Simulation summary

We ran HSE06 on r2SCAN geometries (VASP) on Se substituting for As at an intrinsic stacking fault (ISF) on (111) in InAs (F4̄3m) (q = +1) (remark: not checked against measurements; uncertain by about 0.005 eV from the potential step across the fault) and found that its segregation energy (on the site nearest the fault plane, negative if bound, from the side of the polar fault on which the guest's energy is lower) is 0.001 eV and its segregation energy (on the lowest site near the fault, negative if bound, from the side of the polar fault on which the guest's energy is lower) is -0.009 eV.
We ran RPBE on r2SCAN geometries on P on Ru's site at the coherent twin boundary on (111) in Ru (Fm-3m) (remark: not checked against measurements; the reference site may not be converged) and found that its segregation energy (on the site nearest the fault plane, negative if bound) is 0.079 eV and its segregation energy (on the lowest site near the fault, negative if bound) is -0.006 eV.
We ran DFT (r2SCAN) on cobalt on the silver sublattice at the γus configuration for (111) slip by 1/6[112̄] in Ag (Fm3̄m) (remark: not checked against measurements) and found that its segregation energy (on the site nearest the fault plane, negative if bound) is 0.042 eV, its segregation energy (on the lowest site near the fault, negative if bound) is 0.001 eV and its change in the fault energy per 1% of sites (estimated for a dilute random solution) is 1.4 mJ/m².
We ran PBEsol on rescaled r2SCAN geometries (VASP) on one Hf atom replacing one Si atom at the (0001)-plane stacking fault SF(4,1) in SiC (P6₃mc) (polytype 4H, Zhdanov numbers along the outward normal of the Si face, net charge 0) (remark: not checked against measurements) and found that its segregation energy (on the site nearest the fault plane, negative if bound, from the bulk's cubic site) is 0.165 eV and its segregation energy (on the lowest site near the fault, negative if bound, from the bulk's cubic site) is 0.009 eV.
When Cl on Te's site at the coherent twin boundary on (111) in ZnTe (F-43m) (a rotation twin, charge +1) is calculated with DFT (r2SCAN) (remark: not checked against measurements), the segregation energy (on the site nearest the fault plane, negative if bound, from the side of the polar fault on which the guest's energy is lower) is -0.013 eV.
We ran PBEsol on r2SCAN geometries on Pt on Mo's site at the coherent twin boundary on (112) in Mo (Im-3m) (remark: not checked against measurements) and found that its segregation energy (on the site nearest the fault plane, negative if bound) is -0.574 eV and its segregation energy (on the lowest site near the fault, negative if bound) is -0.618 eV.
We ran RPBE on r2SCAN geometries on Te on Cu's site at the top of the slip by 1/6[11-2] on (111) in Cu (Fm-3m) (remark: not checked against measurements) and found that its segregation energy (on the site nearest the fault plane, negative if bound) is -0.182 eV.
We ran PBEsol on rescaled r2SCAN geometries (VASP) on Mg substituting for In at an intrinsic stacking fault (ISF) on (111) in InP (F4̄3m) (q = -1) (remark: not checked against measurements; uncertain by about 0.005 eV from the potential step across the fault) and found that its segregation energy (on the site nearest the fault plane, negative if bound, from the side of the polar fault on which the guest's energy is lower) is 0.011 eV and its segregation energy (on the lowest site near the fault, negative if bound, from the side of the polar fault on which the guest's energy is lower) is -0.002 eV.